compound, space group, system, method, remark, result
HgZn2S3, "Fdd2, orthorhombic", "zinc-site vanadium, Wyckoff 8a (0, 0, 1.0), at the chemical potential limit that most favors the defect", r2SCAN with HSE06 band edges, -, ΔEf(q = +3) with the Fermi energy at the VBM -1.01 eV; ΔEf(q = +2) with the Fermi energy at the VBM -0.82 eV; ΔEf(q = +1) with the Fermi energy at the VBM -0.49 eV; ΔEf(q = 0) with the Fermi energy at the VBM 1.36 eV
SrAu2P4, "Fddd, orthorhombic", "(013) slab, a half-occupied layer of SrAu2 termination above P, from the bulk band edges", DFT-r2SCAN, -, IP 4.03 eV
NiTa2F12, "P-1, triclinic", -, r2SCAN+U+rVV10, -, 1L electron affinity 4.38 eV; M_tot (monolayer) 2 μB per formula unit; layer thickness between outermost atomic planes 7.42 Å; interlayer distance in the bulk crystal 8.25 Å; minimum interlayer atom–atom distance 2.79 Å
MoCo3Al2, "P4/mmm, tetragonal", "(103) slab, MoCo3Al2 termination above MoCo3Al2", DFT-r2SCAN, -, local magnetic moment of the topmost Co atoms 1.63 μ_B
LaZn2InAl, I-4m2, "(112) surface, ending in Zn over LaInAl", DFT-r2SCAN, -, perpendicular relaxation of the outermost zinc atoms away from the slab's central plane -0.20 Å
Ca2InGaN2, "P4mm, tetragonal", "(100) slab, a half-occupied layer of CaGaN termination above CaInN", DFT-r2SCAN, -, perpendicular relaxation of the outermost calcium atoms away from the slab's central plane -0.23 Å; perpendicular relaxation of the outermost gallium atoms away from the slab's central plane -0.08 Å; perpendicular relaxation of the outermost nitrogen atoms away from the slab's central plane -0.31 Å
hafnium dioxide (HfO2), "Pca2_1, orthorhombic", nearest-neighbor Mg_Hf–Mg_Hf pair, DFT-HSE06, the host may rearrange around Mg_Hf–Mg_Hf(0); the host may rearrange around Mg_Hf(+1), pair binding energy for Fermi level at the host's own trapped hole's level (> 0 is attractive) 0.57 eV
MnPtAl, P63/mmc, "(0001) surface, ending in half a plane of Mn over PtAl", DFT-r2SCAN, -, local magnetic moment of the topmost Mn atoms 4.22 μ_B
KLi3PbO4, "P-1, triclinic", "(114) slab, KLi3PbO4 termination above KLi3PbO4", DFT-r2SCAN, -, perpendicular relaxation of the outermost lead atoms away from the slab's central plane -0.11 Å; perpendicular relaxation of the outermost potassium atoms away from the slab's central plane -0.04 Å
Cu2CdSiSeS3, "Cm, monoclinic", "H_i, at the chemical potential limit most favorable to the defect", r2SCAN with HSE06 band edges, further charges may be stable, formation energy (EF = Eg/2) 1.85 eV
sulvanite-type copper vanadium telluride, -, "neutral Va_V, V-rich conditions", r2SCAN+rVV10, -, ΔEf without atomic relaxation 3.64 eV; total magnetic moment change ΔM 1.1 μ_B
Cu2CdSnTe3.6Se0.4, "I-42m, tetragonal", random alloy, r2SCAN+rVV10, -, average volume per atom 29.1 Å³/atom
AuGaS2, Cc, Fe on Ga's site, DFT-HSE06, -, (0/−1) defect level above the top of the valence band 0.43 eV; (0/−1) defect level below the bottom of the conduction band 1.71 eV
Ca3Al2Si3O12, "Ia-3d, cubic", Al_Si, r2SCAN with HSE06 band edges, further charges may be stable, (0/−1) defect level above the top of the valence band 1.74 eV; (0/−1) defect level below the bottom of the conduction band 5.32 eV
Mg2InPN4, "Pmn2_1, orthorhombic", Li_Mg, r2SCAN with HSE06 band edges, further charges may be stable, 300 K emission peak width (FWHM) for capture of a CBM electron by the 0 charge state 0.58 eV
Cs4PbO4, "P2_1/c, monoclinic", "(100) slab, CsO termination above Cs", r2SCAN+rVV10, -, average surface stress (fxx + fyy)/2 (positive in tension) 0.4 N/m